When ThCuPO(100) (P4/nmm, #129) (film 7.7 angstroms in thickness) is calculated with r²SCAN, the ionization potential (IP) is 3.23 eV. When MgSc3Ru2Ir2Zn4 (Cm, #8) is calculated with r²SCAN, the E_f is -0.50 eV per atom.